DFT results

r2SCAN meta-GGA gives WNiRu2 (P4/mmm, #123) a first-neighbor distance r(Ni–Ru) of 2.64 Å and a first-neighbor distance r(W–Ru) of 2.64 Å.
r2SCAN meta-GGA gives SrPd2Al9 (I41/amd) a C_abs/V of a small sphere in water (400–700 nm) of 11 μm²/μm³ and a C_abs/V of a small sphere in water (700–1350 nm) of 2.7 μm²/μm³.
r2SCAN meta-GGA gives Th3Pt (Cmcm) an unscreened plasma energy of the conduction electrons of 3.86 eV, a smallest eigenvalue of the unscreened plasma frequency tensor of 3.51 eV, a first (lowest) plasmon energy of 12.99 eV, a LSPR quality factor −ε′/ε″ (λ = 633 nm) of 0.65, an absorptance averaged over the solar spectrum in the opaque limit of 27 % and a visible light transmittance of a 10 nm film of 16 %.
r2SCAN meta-GGA predicts that BaCuAl6 (P4/mmm, #123) has a Cu quadrupolar coupling constant CQ (absolute value) of 2.31 MHz and a maximum copper nuclear quadrupole resonance (NQR) frequency of 1.16 MHz.